Computed values

Task: estimate the TASK result for Cu2CaSnSSe3 (space group Cm).
Answer: conduction-band effective mass 0.29 m_e

Q: What does GLLB-SC give for Y2BiSbTe6 (space group Pm)?
A: The conduction-band effective mass is 0.56 m_e.